Relaxed structures from a DFT study of randomly placed interstitial O atoms in ZrSi2 (Cmcm); 5.9 per 100 lattice sites

They can include metastable forms, forms that only their symmetry keeps from distorting, and reference structures, such as a clean host or a free molecule. Many lattices were held, and may come from another functional. Learned potentials proposed many of the starting structures, and made any amorphous part.

A periodic cell (12 O, 136 Si and 68 Zr atoms), relaxed in PBEsol with the lattice free:
216
Lattice="0.0234 -14.9653 -0.0036 3.7359 -0.0092 -14.6349 14.9563 -0.0218 3.6618" pbc="T T T"
Zr 3.753 -13.381 -13.754
Si 5.597 -11.253 -13.727
Si 3.743 -8.352 -13.729
Zr 5.609 -5.938 -13.687
Si 7.482 -3.793 -13.681
Si 3.808 -3.737 -13.723
Si 5.595 -0.807 -13.735
Si 5.659 -3.651 -12.026
Si 9.442 -3.715 -11.962
Zr 7.522 -1.532 -11.952
Si 5.637 -14.152 -11.929
Si 9.371 -14.092 -11.889
Si 13.09 -14.119 -11.863
Si 7.507 -11.252 -11.937
Si 3.754 -11.246 -11.902
Si 11.22 -11.223 -11.889
Si 14.922 -11.216 -11.869
Zr 5.602 -9.146 -11.894
Zr 9.337 -9.123 -11.896
Zr 13.05 -9.103 -11.878
Si 3.744 -6.82 -11.934
Si 7.45 -6.835 -11.901
Si 11.165 -6.75 -11.882
Si 14.927 -6.822 -11.874
Si 13.058 -3.74 -11.929
Zr 11.22 -1.558 -11.936
Zr 3.74 -1.528 -11.943
Zr 3.751 -13.441 -10.094
Zr 7.515 -13.422 -10.079
Si 5.705 -11.294 -10.137
Si 9.337 -11.254 -10.075
Si 13.059 -11.259 -10.064
Si 16.798 -11.255 -10.051
Si 3.735 -8.297 -10.101
Si 7.466 -8.339 -10.064
Si 11.169 -8.307 -10.066
Si 14.946 -8.345 -10.057
Zr 12.961 -5.971 -10.064
Zr 5.547 -5.923 -10.059
Zr 9.375 -5.917 -10.067
O 14.897 -5.086 -10.093
O 7.414 -4.99 -10.11
O 3.644 -4.949 -10.126
Si 11.284 -3.732 -10.056
Si 15.219 -3.451 -10.063
Si 4.231 -3.396 -10.095
Si 7.832 -3.385 -10.079
Si 5.641 -0.779 -10.092
Si 9.381 -0.763 -10.082
Si 13.08 -0.822 -10.09
Si 16.801 -0.807 -10.095
Zr 11.238 -13.393 -10.047
Zr 14.951 -13.393 -10.048
Zr 16.899 -5.924 -10.035
Si 13.097 -14.234 -8.273
Si 16.848 -14.211 -8.254
Si 4.23 -11.619 -8.26
Si 7.542 -11.267 -8.252
Si 11.137 -11.202 -8.286
Si 15.018 -11.218 -8.275
Zr 13.049 -9.099 -8.272
Si 16.864 -3.675 -8.253
Si 5.659 -14.229 -8.23
Si 9.368 -14.175 -8.236
Zr 5.628 -9.204 -8.224
Zr 9.326 -9.11 -8.245
Zr 16.835 -9.131 -8.239
Si 3.732 -6.887 -8.228
Si 7.466 -6.843 -8.23
Si 14.934 -6.812 -8.24
Si 11.167 -6.741 -8.241
Si 9.429 -3.718 -8.19
Si 13.025 -3.703 -8.221
Si 5.742 -3.637 -8.185
Zr 3.752 -1.566 -8.236
Zr 11.223 -1.573 -8.212
Zr 14.925 -1.584 -8.211
Zr 7.532 -1.539 -8.205
O 3.562 -10.116 -8.099
O 13.161 -12.533 -6.485
O 2.034 -12.373 -6.548
Si 16.727 -11.271 -6.459
Zr 13.081 -5.926 -6.484
Si 15.075 -3.793 -6.451
Zr 3.843 -13.484 -6.357
Zr 15.071 -13.462 -6.389
Zr 7.521 -13.398 -6.411
Zr 11.156 -13.356 -6.41
Si 9.313 -11.22 -6.399
Si 12.788 -10.918 -6.416
Si 3.755 -8.285 -6.358
Si 7.471 -8.335 -6.408
Si 11.189 -8.305 -6.417
Si 14.894 -8.348 -6.429
Zr 1.798 -5.996 -6.426
Zr 16.758 -5.995 -6.421
Zr 5.667 -5.885 -6.438
Zr 9.316 -5.934 -6.439
Si 11.197 -3.796 -6.442
Si 7.559 -3.74 -6.392
Si 4.078 -3.422 -6.388
Si 1.888 -0.851 -6.386
Si 16.842 -0.87 -6.426
Si 5.659 -0.825 -6.36
Si 9.355 -0.756 -6.377
Si 13.062 -0.707 -6.408
Si 5.669 -11.294 -6.313
O 3.682 -5.029 -6.327
Si 1.875 -14.313 -4.573
Si 16.882 -14.31 -4.586
Si 13.083 -14.188 -4.559
Si 5.703 -14.141 -4.583
Si 9.345 -14.122 -4.579
Si 3.862 -11.173 -4.553
Si 7.515 -11.206 -4.556
Si 14.916 -11.162 -4.641
Zr 5.64 -9.074 -4.572
Zr 13.048 -9.062 -4.563
Zr 1.868 -9.042 -4.565
Zr 9.324 -9.05 -4.576
Zr 16.711 -9.023 -4.615
Si 7.467 -6.726 -4.603
Si 11.199 -6.712 -4.607
Si 14.898 -6.723 -4.608
Si 13.06 -4.117 -4.592
Si 9.39 -3.802 -4.575
Si 16.716 -3.748 -4.59
O 13.091 -2.463 -4.566
Zr 15.009 -1.586 -4.558
Si 11.116 -11.173 -4.547
Si 3.742 -6.765 -4.548
Si 1.865 -3.751 -4.483
Si 5.728 -3.74 -4.508
Zr 3.787 -1.61 -4.509
Zr 7.525 -1.613 -4.525
Zr 11.136 -1.599 -4.525
Zr 3.854 -13.386 -2.771
Zr 11.2 -13.3 -2.757
Zr 14.945 -13.29 -2.764
Si 5.588 -11.204 -2.757
Zr 5.596 -5.971 -2.779
Zr 9.332 -6.01 -2.774
Si 7.541 -3.861 -2.832
Si 11.183 -3.896 -2.839
Si 3.72 -3.824 -2.789
Si 5.648 -0.682 -2.764
Si 9.32 -0.651 -2.752
Zr 7.5 -13.315 -2.74
O 1.924 -12.535 -2.72
Si 9.318 -11.19 -2.724
Si 12.983 -11.183 -2.739
Si 1.595 -10.911 -2.744
Si 16.329 -10.888 -2.719
Si 3.762 -8.334 -2.731
Si 7.474 -8.296 -2.748
Si 11.189 -8.294 -2.745
Si 14.908 -8.286 -2.74
Zr 1.886 -5.963 -2.735
Zr 13.098 -5.981 -2.743
Si 15.115 -3.844 -2.733
Si 1.853 -0.817 -2.734
Si 13.075 -0.626 -2.709
Si 1.863 -14.225 -0.916
Si 5.65 -14.126 -0.919
Si 9.353 -14.11 -0.912
Si 13.066 -14.1 -0.906
Si 3.812 -11.18 -0.882
Si 7.488 -11.189 -0.9
Si 11.18 -11.183 -0.911
Si 14.782 -11.162 -0.876
Zr 1.878 -9.063 -0.888
Zr 5.633 -9.051 -0.904
Zr 9.327 -9.046 -0.908
Zr 13.041 -9.04 -0.894
Si 11.204 -6.752 -0.88
Si 3.745 -6.737 -0.901
Si 7.469 -6.743 -0.895
Si 14.949 -6.73 -0.884
Si 6.095 -4.115 -0.915
Si 9.829 -4.147 -0.88
Si 13.41 -4.143 -0.862
Si 1.972 -3.759 -0.898
O 9.271 -2.574 -0.888
O 5.537 -2.55 -0.903
O 12.995 -2.543 -0.861
Zr 14.962 -1.657 -0.901
Zr 7.445 -1.561 -0.901
Zr 11.154 -1.573 -0.914
Zr 3.698 -1.549 -0.916
Zr 3.746 -13.366 0.88
Zr 7.493 -13.328 0.927
Zr 11.198 -13.318 0.935
Zr 14.877 -13.33 0.923
Si 5.611 -11.223 0.897
Si 9.316 -11.206 0.923
Si 3.748 -8.352 0.913
Si 11.185 -8.363 0.933
Si 7.466 -8.323 0.934
Si 14.942 -8.315 0.938
Si 13.076 -0.657 0.933
Si 5.615 -0.647 0.933
Si 9.326 -0.64 0.94
Si 12.992 -11.196 0.961
Zr 5.571 -5.962 0.962
Zr 9.343 -6.003 0.993
Zr 13.087 -5.989 1.008
Si 7.528 -3.829 1.018
Si 15.073 -3.829 0.965
Si 11.26 -3.887 1.057
Si 13.198 -3.73 2.733
Zr 11.211 -1.582 2.686
Zr 14.96 -1.612 2.723
Si 13.066 -14.121 2.761
Si 14.881 -11.187 2.777
Zr 13.063 -9.075 2.759
Si 14.988 -6.746 2.779

A periodic cell (12 O, 136 Si and 68 Zr atoms), relaxed in PBEsol with the lattice free:
216
Lattice="3.7394 0.0094 -14.6481 14.9551 -0.0198 3.6614 0.0162 -14.9397 3.6759" pbc="T T T"
Si 5.62 -0.817 -13.732
Zr 5.634 -9.077 -11.912
Si 3.79 -6.73 -11.875
Si 7.5 -6.668 -11.874
Si 5.664 -3.68 -11.867
Si 9.299 -3.68 -11.876
Zr 3.769 -1.554 -11.88
Zr 7.486 -1.565 -11.888
Zr 11.241 -1.581 -11.872
Si 5.572 -11.204 -10.081
Si 9.325 -11.198 -10.055
Si 3.765 -8.294 -10.075
Si 11.26 -8.347 -10.08
Si 7.482 -8.245 -10.075
Zr 5.599 -5.872 -10.072
Zr 9.372 -5.876 -10.062
Zr 13.119 -5.874 -10.076
Si 3.695 -3.727 -10.067
Si 7.456 -3.719 -10.093
Si 11.197 -3.734 -10.09
Si 14.962 -3.704 -10.055
Si 18.466 -3.423 -10.062
Si 9.354 -0.852 -10.066
Si 13.142 -0.859 -10.071
Si 5.617 -0.821 -10.07
Si 16.876 -0.806 -10.073
Zr 3.795 -13.36 -10.023
Zr 7.492 -13.369 -10.021
Si 7.451 -11.114 -8.39
Si 13.076 -3.649 -8.368
Si 3.694 -11.169 -8.253
Zr 16.886 -9.106 -8.259
Zr 5.601 -9.017 -8.272
Zr 9.343 -8.989 -8.265
Si 14.99 -6.821 -8.278
Si 11.254 -6.738 -8.299
Si 9.268 -3.682 -8.284
Zr 11.236 -1.573 -8.264
Zr 14.992 -1.538 -8.261
Si 9.375 -14.253 -8.249
Si 5.655 -14.226 -8.228
Si 13.152 -14.247 -8.218
Si 15.061 -11.211 -8.208
Si 11.196 -11.139 -8.228
Zr 13.137 -9.084 -8.206
Si 3.758 -6.688 -8.245
Si 7.466 -6.631 -8.249
Si 5.59 -3.717 -8.231
Si 16.817 -3.654 -8.224
Zr 3.744 -1.586 -8.234
Zr 7.45 -1.599 -8.233
Si 13.18 -11.294 -6.474
Zr 3.707 -13.359 -6.408
Zr 11.316 -13.45 -6.445
Zr 15.003 -13.401 -6.421
O 5.72 -12.512 -6.402
Si 16.857 -11.235 -6.42
Si 5.376 -10.884 -6.394
Si 8.759 -10.817 -6.429
Si 15.029 -8.327 -6.405
Si 3.737 -8.23 -6.398
Si 7.423 -8.179 -6.418
Si 11.224 -8.204 -6.447
Zr 16.922 -5.953 -6.428
Zr 5.592 -5.863 -6.398
Zr 13.188 -5.909 -6.419
Zr 9.288 -5.838 -6.392
O 11.301 -5.006 -6.44
O 15.078 -4.95 -6.402
Si 3.694 -3.714 -6.424
Si 7.408 -3.717 -6.425
Si 10.895 -3.393 -6.404
Si 14.504 -3.389 -6.42
Si 5.566 -0.859 -6.405
Si 9.351 -0.85 -6.373
Si 1.898 -0.798 -6.407
Si 13.109 -0.752 -6.413
Si 16.849 -0.792 -6.414
Zr 7.646 -13.366 -6.349
O 9.547 -12.274 -6.27
O 11.111 -10.004 -4.834
Si 5.597 -14.265 -4.568
Si 13.137 -14.162 -4.583
Si 16.859 -14.161 -4.575
Si 3.647 -11.191 -4.559
Si 15.039 -11.245 -4.569
Zr 13.164 -9.143 -4.585
Zr 16.856 -9.08 -4.565
Zr 1.876 -9.043 -4.554
Zr 9.255 -8.925 -4.552
Si 11.279 -6.761 -4.567
Si 7.434 -6.66 -4.583
Si 3.717 -6.649 -4.576
Si 1.866 -3.71 -4.573
Si 5.505 -3.683 -4.611
Zr 3.71 -1.558 -4.572
Zr 7.443 -1.573 -4.587
Zr 15 -1.538 -4.558
Si 9.412 -14.319 -4.528
Si 11.692 -11.543 -4.524
Zr 5.587 -9.025 -4.537
Si 15 -6.838 -4.544
Si 16.893 -3.711 -4.535
Si 9.329 -3.647 -4.546
Si 13.106 -3.635 -4.463
Zr 11.258 -1.546 -4.535
Si 7.448 -11.081 -4.438
Zr 7.373 -13.479 -2.776
Zr 3.76 -13.401 -2.775
Si 1.915 -11.269 -2.757
Si 5.511 -11.271 -2.792
Si 9.777 -10.959 -2.812
Si 7.457 -8.201 -2.755
Zr 13.141 -5.857 -2.776
Zr 16.829 -5.895 -2.76
O 7.55 -5.045 -2.806
Si 14.982 -3.721 -2.757
Si 7.18 -3.43 -2.761
Zr 11.259 -13.368 -2.686
Zr 15.018 -13.397 -2.738
Si 13.246 -11.24 -2.685
Si 16.825 -11.223 -2.749
Si 14.98 -8.317 -2.713
Si 3.757 -8.235 -2.742
Si 11.32 -8.197 -2.698
Zr 1.88 -5.858 -2.735
Zr 9.502 -5.877 -2.732
Zr 5.528 -5.844 -2.735
Si 3.691 -3.695 -2.728
Si 11.23 -3.711 -2.738
Si 9.37 -0.925 -2.731
Si 1.881 -0.776 -2.747
Si 5.586 -0.803 -2.736
Si 13.14 -0.811 -2.74
O 9.185 -12.45 -2.395
O 7.678 -10.115 -1.087
Si 5.577 -14.206 -0.904
Si 16.86 -14.177 -0.913
Si 1.896 -14.149 -0.906
Si 13.13 -14.144 -0.903
Si 6.984 -11.593 -0.856
Si 3.661 -11.271 -0.902
Si 15.02 -11.229 -0.893
Zr 2.002 -9.06 -0.903
Zr 5.585 -9.147 -0.916
Zr 13.144 -9.086 -0.88
Zr 9.493 -9.01 -0.895
Si 7.48 -6.795 -0.902
Si 3.757 -6.722 -0.913
Si 14.979 -6.653 -0.928
Si 11.342 -6.636 -0.9
Si 1.921 -3.683 -0.94
Si 5.495 -3.661 -0.897
Si 9.497 -3.674 -0.903
Si 13.145 -3.715 -0.912
Zr 7.477 -1.579 -0.911
Zr 11.293 -1.574 -0.911
Zr 14.992 -1.58 -0.915
Zr 3.727 -1.538 -0.916
Si 9.344 -14.255 -0.842
Si 11.29 -11.194 -0.832
Zr 11.241 -13.435 0.937
Zr 15.001 -13.403 0.89
Si 13.073 -11.287 0.913
Si 3.789 -8.247 0.934
Si 7.484 -8.244 0.946
Si 11.294 -8.237 0.918
Si 14.994 -8.207 0.889
Zr 2.005 -5.9 0.93
Zr 5.525 -5.881 0.923
Zr 9.475 -5.889 0.902
Zr 13.145 -5.854 0.942
Si 3.712 -3.704 0.939
Si 11.267 -3.712 0.899
Si 14.978 -3.73 0.908
Si 7.71 -3.431 0.94
Si 5.601 -0.837 0.912
Si 9.392 -0.831 0.917
Si 13.142 -0.816 0.916
Zr 3.742 -13.408 0.954
Zr 7.498 -13.43 0.98
Si 1.94 -11.278 0.972
Si 5.508 -11.257 1.006
Si 9.426 -11.296 0.969
O 7.489 -5.063 1
Si 9.392 -14.265 2.738
Si 7.403 -11.195 2.7
Si 11.288 -11.232 2.684
O 15.025 -9.93 2.74
Zr 9.386 -9.098 2.7
Zr 13.064 -9.074 2.746
Si 14.989 -6.765 2.739
Si 13.062 -3.688 2.716
Zr 11.272 -1.577 2.745
Zr 14.988 -1.579 2.724
Si 1.903 -14.156 2.788
Si 5.596 -14.168 2.783
Si 13.157 -14.182 2.756
Si 14.836 -11.573 2.762
Si 0.02 -11.219 2.758
Si 3.704 -11.229 2.795
Zr 5.602 -9.079 2.754
Si 7.501 -6.763 2.788
Si 11.25 -6.707 2.757
Si 9.456 -3.694 2.792
O 9.427 -12.555 4.537
Zr 11.352 -13.46 4.595
Zr 7.424 -13.367 4.6
Zr 14.991 -13.408 4.625
Si 13.031 -11.281 4.604
Si 9.072 -10.93 4.58
Si 11.23 -8.333 4.556
Si 14.999 -8.217 4.6
Zr 13.03 -5.888 4.597
O 15.023 -5.064 4.603
Si 13.156 -14.173 6.437

A periodic cell (12 O, 136 Si and 68 Zr atoms), relaxed in PBEsol with the lattice free:
216
Lattice="3.739 0.0052 -14.6438 -14.946 -0.0128 -3.6584 -3.7239 14.9427 -0.0013" pbc="T T T"
Zr -11.227 1.62 -17.386
Si -9.35 3.718 -17.38
Si -11.215 6.588 -17.41
Zr -12.883 9.007 -17.353
Si -11.004 11.21 -17.383
Si -13.099 14.299 -17.347
Si -5.613 0.844 -15.564
Si -1.876 0.865 -15.555
Si -9.342 0.96 -15.564
Si -11.216 3.749 -15.563
Si -7.441 3.723 -15.572
Si -3.736 3.724 -15.576
Zr -5.591 5.836 -15.583
Zr -1.894 5.868 -15.588
Si -11.174 8.104 -15.585
Si -7.489 8.072 -15.556
Si -3.785 8.309 -15.566
Si -12.988 11.292 -15.571
Si -9.283 11.343 -15.643
Si -5.419 11.308 -15.579
Zr -14.959 13.388 -15.555
Zr -11.207 13.456 -15.595
Zr -7.431 13.455 -15.583
Zr -3.745 13.49 -15.558
Zr -13.095 5.849 -15.547
Zr -9.356 5.818 -15.54
Si -14.923 11.075 -13.929
Zr -11.22 1.613 -13.753
Si -13.15 3.693 -13.765
Si -3.761 6.683 -13.759
Zr -13.12 8.9 -13.777
Si -10.671 11.608 -13.755
Si -13.037 14.314 -13.79
Zr -7.433 1.596 -13.728
Zr -3.73 1.592 -13.727
Zr -0.019 1.62 -13.72
Si -9.273 3.685 -13.748
Si -5.586 3.721 -13.724
Si -1.884 3.733 -13.739
Si 1.861 3.737 -13.719
Si -7.442 6.607 -13.721
Si -0.023 6.622 -13.731
Si -11.214 6.672 -13.724
Zr -5.618 9.023 -13.735
Zr -2.047 8.998 -13.704
Zr -9.419 9.083 -13.722
O -7.544 10 -13.711
Si -7.139 11.604 -13.735
Si -9.313 14.234 -13.715
Si -5.587 14.221 -13.722
Si -1.875 14.318 -13.661
O -11.374 10.106 -13.621
Si -3.804 11.227 -13.636
Si 0.071 11.278 -13.546
O 0.006 9.595 -13.149
O -12.884 12.261 -12.043
Si -1.87 0.842 -11.892
Si -9.323 0.862 -11.901
Si -5.566 0.863 -11.882
Si 1.844 0.945 -11.885
Si -11.01 3.429 -11.881
Si -7.408 3.709 -11.885
Si -3.721 3.737 -11.889
Si -0.021 3.745 -11.897
Zr -9.24 5.822 -11.868
Zr -13.222 5.876 -11.891
Zr -5.59 5.852 -11.885
Zr -1.912 5.871 -11.913
Si -11.219 8.137 -11.862
Si -7.479 8.119 -11.886
Si -3.813 8.193 -11.891
Si -0.022 8.232 -11.932
Si -13.677 10.806 -11.921
Si -1.981 11.27 -11.893
Zr -14.781 13.361 -11.911
Zr -7.446 13.433 -11.854
Zr -3.724 13.418 -11.871
O -11.257 5.068 -11.844
Si -9.319 11.327 -11.777
Si -5.558 11.271 -11.842
Zr -11.165 13.491 -11.842
Zr -7.426 1.591 -10.054
Zr -3.717 1.583 -10.063
Zr -0.033 1.599 -10.07
Si -5.577 3.718 -10.061
Si -1.883 3.729 -10.087
Si -0.078 6.578 -10.087
Zr -13.079 8.977 -10.07
Zr -5.643 9.05 -10.093
Zr -1.905 9.005 -10.135
Zr -9.312 9.05 -10.098
Si -3.799 11.183 -10.088
Si -16.813 14.239 -10.059
Si -9.288 14.186 -10.055
Si -5.59 14.182 -10.062
Si -1.851 14.278 -10.092
Zr -11.223 1.603 -10.038
Si -13.139 3.681 -10.038
Si -9.264 3.671 -10.03
Si -7.442 6.638 -10.031
Si -3.757 6.638 -10.048
Si -11.195 6.678 -10.026
Si -15.012 11.072 -9.968
Si -11.065 11.175 -10.026
Si -7.448 11.217 -10.038
Si -13.054 14.329 -10.038
Si -3.704 3.723 -8.258
Zr -13.082 5.869 -8.265
Si -0.062 8.172 -8.272
Si -7.485 8.313 -8.27
Si -3.768 8.275 -8.266
Si -13.081 10.891 -8.27
O -1.75 12.498 -8.275
Si -5.578 0.795 -8.233
Si -1.859 0.773 -8.237
Si 1.858 0.817 -8.242
Si -13.101 0.853 -8.243
Si -9.354 0.877 -8.219
Si -11.189 3.732 -8.223
Si -7.44 3.727 -8.213
Si 0.016 3.722 -8.249
Zr -9.331 5.867 -8.242
Zr -5.606 5.878 -8.201
Zr -1.901 5.866 -8.215
Si -14.925 8.212 -8.228
Si -11.174 8.262 -8.231
Si -2.132 10.878 -8.244
Si -9.339 11.212 -8.246
Si -5.63 11.203 -8.241
O -13.065 12.551 -8.2
Zr -15.046 13.368 -8.243
Zr -11.102 13.408 -8.232
Zr -7.443 13.376 -8.227
Zr -3.77 13.359 -8.242
Si -5.567 3.642 -6.524
Si -9.41 3.684 -6.457
Si -7.512 6.797 -6.455
Zr -7.466 1.548 -6.432
Zr -3.709 1.55 -6.443
Zr -11.24 1.6 -6.403
Zr -0.004 1.584 -6.415
Si -13.073 3.711 -6.414
Si -1.798 3.691 -6.447
Si -14.932 6.611 -6.411
Si -11.227 6.616 -6.447
Si -0.038 6.652 -6.398
Si -3.758 6.763 -6.429
Zr -13.043 9.019 -6.385
Zr -1.887 9.012 -6.393
Zr -9.345 9.062 -6.403
Zr -5.635 9.059 -6.425
Si -14.92 11.114 -6.435
Si -11.123 11.174 -6.383
Si -7.441 11.204 -6.434
Si -3.804 11.159 -6.389
Si -9.282 14.14 -6.409
Si -5.577 14.153 -6.404
Si -16.84 14.263 -6.44
Si -13.084 14.256 -6.413
Si -13.104 11.257 -4.667
Si -13.085 0.823 -4.575
Si -9.35 0.848 -4.582
Si -5.583 0.785 -4.589
Si -1.845 0.836 -4.601
Si -6.974 3.378 -4.578
Si -3.43 3.406 -4.579
Si -14.926 3.724 -4.57
Si -11.172 3.719 -4.586
Si 0.037 3.723 -4.577
O -7.562 4.928 -4.588
O -3.813 5.02 -4.571
Zr -13.074 5.837 -4.598
Zr -9.419 5.886 -4.605
Zr -5.694 5.93 -4.586
Zr -1.829 5.889 -4.567
Si -11.215 8.129 -4.611
Si -14.92 8.182 -4.593
Si -7.512 8.292 -4.583
Si -3.756 8.272 -4.581
Si -16.537 10.853 -4.564
Si -5.591 11.203 -4.567
Si -1.892 11.174 -4.578
Si -9.234 11.261 -4.637
Zr -3.714 13.346 -4.581
Zr -14.908 13.405 -4.62
Zr -11.208 13.41 -4.645
Zr -7.415 13.382 -4.579
O -16.875 12.477 -4.529
Si -3.723 11.111 -2.859
Si -11.237 6.6 -2.76
Zr -5.639 9.04 -2.775
Zr -1.865 9.002 -2.762
Zr -9.347 9.081 -2.75
O -11.292 9.995 -2.815
Si -7.47 11.201 -2.834
Si -10.86 11.59 -2.78
Si -13.07 14.19 -2.781
Si -9.316 14.185 -2.76
Si -5.59 14.278 -2.789
Zr -7.486 1.546 -2.724
Zr -11.223 1.58 -2.748
Zr -3.724 1.567 -2.718
Zr 0.005 1.603 -2.744
Si -9.407 3.678 -2.705
Si -1.795 3.698 -2.705
Si -3.765 6.748 -2.725
Si -7.52 6.787 -2.72
Zr -13.117 8.961 -2.73
Si -5.582 3.648 -2.624
Si -1.878 0.85 -0.904
Si -3.721 3.737 -0.898
Zr -1.886 5.852 -0.941
Si -3.747 8.215 -0.881
Si -5.089 10.848 -0.879
Zr -3.81 13.444 -0.917
O -5.673 12.406 -0.844
